Simulation summary

- rhombohedral (POBr₃)(P₄O₉) (R3m): r²SCAN+D4 net moment 0.00 μB per atom
- orthorhombic Sr₂ZnBi₂ (Ibam): GGA-PBE net moment 0.00 μB per atom
- trigonal BeCO₃ (P3₁21): r²SCAN0 net moment 0.00 μB per atom
- orthorhombic Rb₂Li₃InTe₄ (C222): GGA-PBE net moment 0.00 μB per atom
- BC2P (I-42d): r²SCAN net moment 0.00 μB per atom
- CdVAsO6 (Cm): r²SCAN+rVV10 net moment 0.00 μB per atom
- rhombohedral NaCd₄As₃ (R3̄m): HSE net moment 0.00 μB per atom
- AgFe2O4 (P-1): r²SCAN net moment 0.00 μB per atom
- CeNiB4 (Cmmm): r²SCAN (remark: the magnetic order is undecided) net moment 0.10 μB per atom
- AlThNbO6 (Cm): HSE net moment 0.00 μB per atom
- tetragonal NaFeCoAs₂ (P4/nmm): r²SCAN net moment 0.07 μB per atom
- rhombohedral Rh₄Pt₂Al₇ (R3̄m): GGA-PBE net moment 0.00 μB per atom
- trigonal Pb(OH)₃ (P3): r²SCAN+rVV10 net moment 0.00 μB per atom
- hexagonal TmAgSn (P6̄2m): r²SCAN (remark: 4f moments left out) net moment 0.00 μB per atom
- hexagonal Li₆Mo₂I₉Br₃ (P6̄2m): r²SCAN+D4 net moment 0.00 μB per atom
- orthorhombic NaClO₄·H₂O (Pna2₁): r²SCAN+rVV10 net moment 0.00 μB per atom
- scheelite-type KRuO₄: r²SCAN net moment 0.00 μB per atom
- orthorhombic Ca₂CoVO₅ (Ima2): r²SCAN+U net moment 0.00 μB per atom
- trigonal ordered ZnI₀.₅Cl₀.₅ (P3m1): r²SCAN+rVV10 net moment 0.00 μB per atom
- monoclinic NiNbSe₃ (C2/m): LDA net moment 0.00 μB per atom
- tetragonal CrF₄ (I4₁): r²SCAN+U net moment 0.40 μB per atom
- orthorhombic Ba₄CrO₅ (Cmcm): r²SCAN+U net moment 0.00 μB per atom
- orthorhombic FeMoO₄Br (Imm2): r²SCAN+U net moment 0.00 μB per atom
- monoclinic V(OH)Cl·2H₂O (Cm): r²SCAN+rVV10 net moment 0.00 μB per atom